Calculations on AlAg6Co (P4/mmm) with DFT-PBEsol (remark: not the ground state) yield a largest spin moment on one atom of 1.630 μB.
Calculations on Ge7Si (P-4m2) (under uniaxial strain of +1% in the [100] direction) with Tersoff (force field) (remark: without LO-TO splitting) yield a highest zone-center phonon frequency of 430 cm-1.
With DFT-r2SCAN, we obtain for InAl3Ba2O8 (P3) (remark: doubtful) a hole mass (harmonic mean over directions) of 2.985 m_e.
With MACE-MPA-0 (machine-learned potential), we obtain for ZrSi4C5 (R3m) a lowest optical phonon at the zone centre (negative if imaginary) of 51.13 cm⁻¹.
Calculations on Zn4O3S (I-42m) with DFT-PBEsol yield a mean electron effective mass of 0.12 m_e.
Calculations on Zr2Nb4FeAs2 (Amm2) with DFT-r2SCAN yield a formation energy of -0.43 eV/atom.
With DFT-r2SCAN, we obtain for PdSc2Sb3 (P-4m2) (under biaxial strain of -0.75% in the (001) plane) a strain normal to the (001) plane of 0.686 %.
With DFT (LDA), we obtain for W4Ta (I4/m) a density of states within about 0.2 eV of the Fermi level of 0.378 states/eV per atom.